Simulation summary

* bixbyite In2O3 (Ia-3), point defect Cr_In, charge +2, spin 1/2, on the In site with 6 O at a mean 2.19 Å, about C2 symmetry, nucleus: In with 6 O at 2.12 to 2.32 Å, 3.35 Å from the atom with the most spin, mean of 2 alike: HSE (remark: the isotropic part lacks core polarization) isotropic ¹¹⁵In hyperfine coupling a 57.0 MHz, axial ¹¹⁵In hyperfine coupling b (A∥ = a + 2b) 2.95 MHz
* wurtzite GaN, (Vac_Ga–In_Ga) defect complex, charge -2, spin 1/2, about Cs symmetry, nucleus: In with 4 N at 2.07 to 2.17 Å, part of the defect, 2.07 Å from the atom with the most spin: HSE (remark: the isotropic part lacks core polarization) isotropic ¹¹⁵In hyperfine coupling a -162 MHz, axial ¹¹⁵In hyperfine coupling b (A∥ = a + 2b) -3.31 MHz
* zinc-blende InP (F-43m), point defect Fe_In, charge -1, spin 2, about D2d symmetry, nucleus: In with 4 P at 2.54 to 2.57 Å, 4.12 Å from the atom with the most spin, mean of 4 alike: PBEsol on HSE06 geometries (remark: a mean over unlike nuclei or directions; another electronic state than HSE06's; the isotropic part lacks core polarization) isotropic ¹¹⁵In hyperfine coupling a 10.2 MHz, axial ¹¹⁵In hyperfine coupling b (A∥ = a + 2b) 0.98 MHz
* InGaZnO4 (P2/m), W on In's site next to a vacancy of Zn, Ga and Zn ordered in rows, charge 0, spin 1/2, on the In site with 6 O at a mean 2.19 Å, about C1 symmetry, nucleus: In with 6 O at 2.15 to 2.23 Å, 3.34 Å from the atom with the most spin: r2SCAN on HSE06 geometries (remark: sensitive to the k-mesh; the isotropic part lacks core polarization) isotropic ¹¹⁵In hyperfine coupling a 540 MHz, axial ¹¹⁵In hyperfine coupling b (A∥ = a + 2b) 4.22 MHz